Simulation summary

Crystal, Symmetry, System, Functional, Remark, Result, observed
ordered Ba0.5Ca0.5ZrO3, "Pmm2, #25", -, PBE, doubtful, unit cell dimension c 4.262 Å, -
gallium(II) telluride (GaTe), -, nanosheet, PBEsol, -, hole eff. mass (directional harmonic avg.) 2.224 mₑ, -
ordered Ge0.5Si0.5O2, "P321, #150", ordered P321 structure with 62% unlike-atom pairs, rigid-ion Morse (force field), -, volume per atom 18.6 Å3/atom, -
CaBr2, Pnnm, on the lattice of CaCl2, PBEsol, -, θD from elastic constants 163.2 K, -
zinc-blende CdS, F-43m, -0.75% biaxial strain in the (111) plane, PBEsol, -, strain energy 1.039 meV atom⁻¹; mean in-plane normal stress in the tension-positive convention -0.760 GPa, -
ordered GaAs0.25P0.75, "P-43m, #215", -2.4% uniaxial deformation along [110], PET-MAD-S 1.6 (machine-learned potential), -, "strain energy 4.714 meV atom⁻¹; uniaxial stress (+ tensile, − compressive) -3.062 GPa", -
ordered In0.75Ga0.25Se, "P3m1, #156", -3% biaxial (0001) strain at constant perpendicular cell length, PBE+D3(BJ), without LO-TO splitting, ω_max(Γ) 271 cm^-1, -
CoFe, R-3m, started as CuPt type, PBEsol, -, calculated bandgap 0.00 eV, "CoFe (phase not stated): band gap 0 eV (metallic, no gap)"
WHfTe4, "P-6m2, #187", -, rev-vdW-DF2, -, calculated density 8.771 g/cm^3; nearest-neighbor distance averaged over all atoms 2.814 Å; unit-cell parameter a 3.685 Å; unit cell dimension c 14.05 Å; mean distance d_avg of the 6 nearest atoms from the Hf site 2.864 Å, -
La3Ga, "Pm-3m, #221", -, PBEsol, -, DOS within ~0.2 eV of EF 1.347 states/eV per atom; Fermi velocity averaged over the Fermi surface 3.123 10⁵ m/s, -
CuAlCr4S8, F-43m, at 12 GPa, PBEsol, -, total magnetic moment per atom 0.85 Bohr magnetons per atom, -
AlBN2, "P-6m2, #187", -, PET-MAD-S 1.6+D3(BJ) (machine-learned potential), -, formation enthalpy -0.56 eV per atom, -
LiCu7O4, "C2/m, #12", -, MACE-MPA-0 (machine-learned potential), -, lowest zone-center optical phonon frequency (negative if imaginary) 47.87 cm^-1, -
CaRe2PAs, "P3m1, #156", at a pressure of 4 GPa, PET-OMat-S (machine-learned potential), -, volume per atom 18.5 Å3/atom, -
MgAg6, "I4/mmm, #139", -0.5% uniaxial deformation along [100], vdW-DF-cx, -, "DOS within ~0.2 eV of EF 0.280 states/eV per atom; strain energy 0.038 meV atom⁻¹; uniaxial stress (+ tensile, − compressive) -0.219 GPa", -
La2TiScO6, "P4/mmm, #123", -, PBE, doubtful: it includes the strain energy of another functional's geometry, formation enthalpy -3.20 eV per atom, -